Simulation summary

Q: What does r2SCAN on r2SCAN+rVV10 geometries give for a vacuum-separated ZrO2 (001) slab containing 6 cation planes and constructed from the non-centrosymmetric orthorhombic structure (space group Pca2_1) (polar axis c, with 1 × (O replaced by NH) on each face per 27 Å² cell, faces named by its polarization as cut) (remark: not checked against measurements; the film left that phase as it relaxed, and what it became depends on the search)?
A: The slab excess energy over the bulk crystal and isolated NH3 and H2O at 0 K, divided by the combined area of both faces is 2.131 J/m² and the relative energy ΔE with the bulk m-phase (P21/c) and isolated NH3 and H2O at 0 K as reference states is 641.7 meV per cation.

Q: What does r2SCAN+rVV10 give for a vacuum-separated HfO2 (001) slab containing 7 cation planes and constructed from the non-centrosymmetric orthorhombic structure (space group Pca2_1) (polar axis c, bare, faces named by its polarization as cut) (remark: not checked against measurements; the film left that phase as it relaxed, and what it became depends on the search)?
A: The slab energy in excess of the bulk crystal divided by the total area of both surfaces is 2.008 J/m², the total energy relative to the bulk m-phase (P21/c) is 513.8 meV per cation and the vacuum level on the side the polarization points toward minus that on the opposite side is -0.06 eV.

Task: estimate the PBEsol on r2SCAN+rVV10 geometries result for a free-standing (112) slab of tetragonal (P42/nmc) Hf0.5Zr0.5O2 with 8 cation layers (indexed on a 3.6 × 3.6 × 5.2 Å cell, Hf and Zr in alternate planes, bare) (remark: not checked against measurements; the film left that phase as it relaxed, and what it became depends on the search).
Answer: slab energy in excess of the bulk crystal divided by the total area of both surfaces 1.417 J/m², total energy relative to the bulk m-phase (P21/c) 512.0 meV per cation and absolute vacuum-level difference between the two surfaces 0.00 eV